DFT results

formula & symmetry & system & functional & result \\
\hline
Sn2S3Te & P3m1 & - & DFT-HSE06 & density of states within about 0.2 eV of the Fermi energy 0.139 states/eV per atom \\
Na2IrF6 & P-31m & at 10 GPa & DFT-PBEsol & density of states within about 0.2 eV of the Fermi energy 0.791 states/eV per atom; spin polarization ratio near the Fermi energy -98.96 %; maximum site-projected spin moment 0.476 μ_B \\
NbSnS2Se2 & P-3m1, no. 164 & - & r2SCAN+rVV10 & density of states within about 0.2 eV of the Fermi energy 0.359 states/eV per atom \\
TaCo2 & Fd-3m & -4.5% uniaxial strain along [111] & optB88-vdW & density of states within about 0.2 eV of the Fermi energy 1.503 states/eV per atom; spin polarization ratio near the Fermi energy -5.91 %; maximum site-projected spin moment 0.182 μ_B \\
MnAu3Cd & P21/m & - & DFT-r2SCAN & density of states within about 0.2 eV of the Fermi energy 0.327 states/eV per atom; spin polarization ratio near the Fermi energy -16.72 %; maximum site-projected spin moment 4.353 μ_B \\
Ta3B4 & Immm, no. 71 & biaxial ε∥ = +1.2%, (001) plane & DFT-r2SCAN & density of states within about 0.2 eV of the Fermi energy 0.259 states/eV per atom; strain energy per atom 5.887 meV per atom; average in-plane stress (tensile positive) 7.494 GPa \\
TaTiS2Se2 & - & sheet & DFT-PBEsol & density of states within about 0.2 eV of the Fermi energy 0.744 states/eV per atom; spin polarization ratio near the Fermi energy 7.30 %; maximum site-projected spin moment 0.132 μ_B \\
LuGe & Cmcm & on the lattice of YGe & DFT-HSE06 & density of states within about 0.2 eV of the Fermi energy 0.381 states/eV per atom; average vF 6.071 10⁵ m/s; modulus of rigidity (Hill average) 47.02 GPa; Hill-averaged Young's modulus 114.0 GPa; polycrystalline Poisson's ratio ν (Hill average) 0.212; polycrystalline longitudinal elastic wave velocity vl 3.766 km/s \\
SrIrRu & Imma, no. 74 & - & DFT-PBEsol & density of states within about 0.2 eV of the Fermi energy 1.320 states/eV per atom; modulus of rigidity (Hill average) 40.48 GPa; Hill-averaged Young's modulus 111.5 GPa; polycrystalline Poisson's ratio ν (Hill average) 0.377; polycrystalline longitudinal elastic wave velocity vl 4.245 km/s; polycrystalline shear wave velocity 1.885 km/s \\
LiMgIr4Sn4 & Pmm2, no. 25 & biaxial ε∥ = +0.75%, (001) plane & mTASK & density of states within about 0.2 eV of the Fermi energy 0.366 states/eV per atom \\
TiNb9 & P4/mmm, no. 123 & - & DFT-r2SCAN & density of states within about 0.2 eV of the Fermi energy 1.555 states/eV per atom \\
CdAsI & P21/m & +3% biaxial strain in the (001) plane & rVV10 & density of states within about 0.2 eV of the Fermi energy 0.224 states/eV per atom; strain energy per atom 6.980 meV per atom; average in-plane stress (tensile positive) 1.042 GPa \\